DFT results

Compound	Symmetry	System	Functional	Remark	Highest-frequency Γ mode without LO–TO splitting [1/cm]
Co3IrSi4	R3	+2% uniaxial deformation along [0001]	r²SCAN	without LO-TO splitting	422
Hf4CN3	Pmmm	-	SevenNet-l3i5 (machine-learned potential)	without LO-TO splitting	606
PtAu2Ag	F-43m	at the lattice parameters of AgAu2In	GGA-PBEsol	without LO-TO splitting	129
InAu2	I4/mmm	-	GGA-PBEsol	without LO-TO splitting	151